First-principles data

Crystal  Symmetry  Method  Result
Ga4Na2O7  P-3  r2SCAN meta-GGA  formation energy -2.01 eV/atom
FrI4LiMg  Ama2  r2SCAN meta-GGA  volume 47.3 Å^3/atom
B3BiClS4  P-1  r2SCAN+rVV10  volume 18.4 Å^3/atom
N3O3Te8Th6  Amm2  r2SCAN+rVV10  net magnetization 0.00 μB per atom
CaHO2V  C2/c  r2SCAN meta-GGA  mass density 3.92 g/cm3; E_coh per atom 5.22 eV/atom
Be3N3Nb  P-6m2  HSE06, on the structure from r2SCAN  electronic contribution to the relative permittivity at the HSE06 level 8.81
YFeC2  Amm2  r2SCAN meta-GGA  formation energy -0.28 eV/atom
LiCoSbO4  Imma  r2SCAN meta-GGA  net magnetization 0.00 μB per atom
hexagonal Li3P  -  diffusion Monte Carlo on cohesion (with LDA's fixed nodes)  DMC cohesive energy 2.84 eV/atom
F6MnSi  P312  r2SCANh  volume 11.2 Å^3/atom
Cl2CsI  Pa-3  HSE06 hybrid DFT  calculated direct band gap 3.77 eV
Ag3Cl6Gd  R-3  DFT (PBE)  formation energy -1.19 eV/atom
CoIrP2Ti2  Pmc2_1  r2SCAN meta-GGA  mass density 8.74 g/cm3; E_coh per atom 5.80 eV/atom; density of states at the Fermi level 0.14 per eV per atom
CaFe2O4Sr  I-42m  r2SCAN+U+rVV10  net magnetization 0.00 μB per atom
I4P2S2  C2/m  r2SCAN+D4  volume 39.5 Å^3/atom
AlCo4Ga2Mn  P4/mmm  r2SCAN meta-GGA  net magnetization 0.00 μB per atom
I2S2Zr  C2/m  HSE06 hybrid DFT  calculated direct band gap 2.16 eV
Cu2La2O5  C2/c  r2SCAN+rVV10  formation energy -2.41 eV/atom
CoPd4P  Cmcm  r2SCAN meta-GGA  formation energy -0.21 eV/atom
Al2Ba2Fe2H13  P3m1  r2SCAN meta-GGA  formation energy -0.31 eV/atom
LiMnO6Si2  C2/c  r2SCAN+U+rVV10  formation energy -2.72 eV/atom
I2KTl  R-3m  HSE06 hybrid DFT  calculated direct band gap 3.80 eV
BiCs2Ga  C2/c  DFT (PBE)  mass density 4.59 g/cm3; decomposition energy (negative if stable) 70 meV/atom; E_coh per atom 1.91 eV/atom; density of states at the Fermi level 0.11 per eV per atom
Cs3S2Se  P31m  r2SCAN+rVV10  volume 40.1 Å^3/atom